DFT results

willemite-II silicon nitride, ε_[111] = -2.4%, uniaxial by GFN1-xTB (tight binding) -> effective mass of electrons 0.77 mₑ [experiment: Si3N4 (amorphous): electron mass 0.5 m_e (film, approximate value)]
WMoO6 [Pmn21] by rev-vdW-DF2 -> effective mass of electrons 0.77 mₑ